First-principles data

We ran r2SCAN+rVV10 on rearranged, initially bare β-Ga₂O₃(010) with 7.3 O/nm² each replaced by 2 F (cell area 1.37 nm²) (remark: a rebuilt layer, which a real surface needn't reach) and found that its highest occupied state of the slab's upper half relative to the vacuum level is -8.88 eV and its conduction band edge of the slab's upper half on the absolute (vacuum) scale is -4.37 eV. We ran rev-vdW-DF2//r2SCAN+rVV10 on the reaction SiH2Cl2(g) → SiHCl2* + H* (dissociative adsorption) at neighbouring atoms of two dimers in one row (bare Si and bare Si) on bare Si(001)-2×1 surface (surface supercell of 2.36 nm²) (remark: not checked against measurements; the path was followed in a higher electronic state) and found that its reaction energy relative to the separated reactants is -1.87 eV.